First-principles data

C1 Co1 In1 Sc2 [P4/mmm, no. 123] | r2SCAN meta-GGA | mean Co spin moment together with the spin it induces in its surroundings 2.03 Bohr magnetons